| Compound | Symmetry | System | Theory | Remark | γ_surf [J/m2] | experimental value |
|---|---|---|---|---|---|---|
| CuAu-type BiNa | - | (110) surface, d_slab = 4.8 Å | GGA-PBEsol | doubtful | 0.30 | - |
| MoWNb | Fmm2 | (010) surface, d_slab = 9.0 Å | LDA | - | 3.12 | - |
| TlGaTe2 (thallium gallium telluride) | I4/mcm | (101) surface, d_slab = 7.9 Å | GGA-PBEsol | - | 0.38 | - |
| Mg3Cd2O5 | Immm | (010) surface, 4.4 Å film | GGA-PBE | doubtful: it includes the strain energy of another functional's geometry | 0.57 | - |
| alpha-quartz germanium dioxide | - | (0001) surface, d_slab = 9.6 Å | r²SCAN | doubtful: it includes the strain energy of another functional's geometry | 0.62 | - |
| NiCoSi2 | Pmn21 | (100) surface, d_slab = 6.3 Å | GGA-PBE | - | 1.98 | - |
| ZrCo2Si2 | I4/mmm | (100) surface, d_slab = 9.3 Å | r²SCAN | doubtful: it includes the strain energy of another functional's geometry | 2.83 | - |
| ordered Zr0.5Ti0.5Si2 | C2/m | (110) surface, d_slab = 10.5 Å | LDA | doubtful: it includes the strain energy of another functional's geometry | 2.15 | - |
| α-Ga2O3 | R-3c | (0001) surface, 6.8 Å film | revPBE | doubtful: it includes the strain energy of another functional's geometry | 0.82 | - |
| ordered Mg0.5Cd0.5Se | Pmn21 | (010) surface, d_slab = 8.5 Å | PBEsol+D3(BJ) | doubtful: it includes the strain energy of another functional's geometry | 0.60 | - |
| TiNiSi2 | Pmn21 | (100) surface, 3.8 Å film | GGA-PBEsol | - | 1.71 | - |
| fcc cobalt | - | (110) surface, d_slab = 9.8 Å | GGA-PBEsol | - | 2.89 | Co (Fm-3m): mean surface energy = 2.282 J/m² (high temperature, near melting point) |
| ordered Ge0.5Sn0.5S0.5Se0.5 | R3m | (11-20) surface, d_slab = 8.0 Å | LDA | doubtful: it includes the strain energy of another functional's geometry | 0.46 | - |
| NbTiGe2Si2 | C2 | (100) surface, d_slab = 8.5 Å | SevenNet-0 (machine-learned potential) | - | 1.13 | - |
| MnMg2B6 | C2/m | (001) surface, d_slab = 6.2 Å | PET-OMat-S (machine-learned potential) | - | 1.86 | - |
| ordered Sc0.75Al0.25N | C2/m | (010) surface, d_slab = 4.6 Å | PET-OMAD-S (machine-learned potential) | - | 3.00 | - |
| zinc blende cadmium telluride | F-43m | (110) surface, d_slab = 9.1 Å | GGA-PBEsol | doubtful: it includes the strain energy of another functional's geometry | 0.27 | - |
| WTi5C6 | C2/m | (100) surface, 12.8 Å film | SevenNet-l3i5 (machine-learned potential) | - | 1.83 | - |
| zinc-blende BP | F-43m | (110) surface, 19.2 Å film | r²SCAN | doubtful: it includes the strain energy of another functional's geometry | 2.10 | - |
| Ru5Ni | Pmn21 | (100) surface, 6.8 Å film | r2SCAN+rVV10 | doubtful: it includes the strain energy of another functional's geometry | 3.63 | - |
| NbS2 | P42/mnm | (100) surface, 15.0 Å film | LDA | doubtful: it includes the strain energy of another functional's geometry | 0.72 | - |
| monoclinic silver carbonate | - | (001) surface, d_slab = 15.0 Å | PW91 | doubtful: it includes the strain energy of another functional's geometry | 0.44 | - |
| Ga2NAs | Pmn21 | (100) surface, d_slab = 7.1 Å | PBEsol+D3(BJ) | doubtful: it includes the strain energy of another functional's geometry | 1.07 | - |
| GdTl3 | Pm-3m | (111) surface, 5.5 Å film | WC | doubtful: it includes the strain energy of another functional's geometry | 0.68 | - |
| Ta3N5 (tantalum(V) nitride) | Cmcm | (001) surface, d_slab = 5.1 Å | GGA-PBEsol | - | 2.09 | - |
| Al5Ni | Cmmm | (100) surface, d_slab = 7.8 Å | SevenNet-0 (machine-learned potential) | - | 0.42 | - |
| Mg2SnZnO4 | I4mm | (110) surface, 10.9 Å film | SevenNet-l3i5 (machine-learned potential) | - | -0.02 | - |
| rutile nickel fluoride | P42/mnm | (001) surface, d_slab = 4.6 Å | MACE-MPA-0 (machine-learned potential) | - | 1.38 | - |
| rock salt barium selenide | - | (110) surface, d_slab = 13.9 Å | PBEsol+D3 | doubtful: it includes the strain energy of another functional's geometry | 0.76 | - |
| thortveitite-type magnesium pyroarsenate | - | (110) surface, d_slab = 10.3 Å | MACE-MPA-0+D3(BJ) (machine-learned potential) | doubtful: the cells may differ in a second way, such as a distortion that only some of them made, so their differences needn't come from the stated change | 0.68 | - |
| ZnCu | R-3m | (11-20) surface, d_slab = 5.3 Å | MACE-MPA-0 (machine-learned potential) | - | 1.10 | - |
| AlIn2N3 | Imm2 | (010) surface, d_slab = 20.3 Å | GGA-PBE | doubtful: it includes the strain energy of another functional's geometry | 1.48 | - |